Calculated properties

Pd₉SnSb₂ (P4/mmm, #123) was studied in r²SCAN, where its ωp equals 3.73 eV, its rms band velocity at the Fermi level equals 4.00 ×10⁵ m/s, its ρ·λ equals 15.6 ×10⁻¹⁶ Ω m², its minimum plasma frequency equals 3.14 eV, its maximum plasma frequency equals 4.00 eV and its ρ0λ along the best axis equals 13.3 ×10⁻¹⁶ Ω m².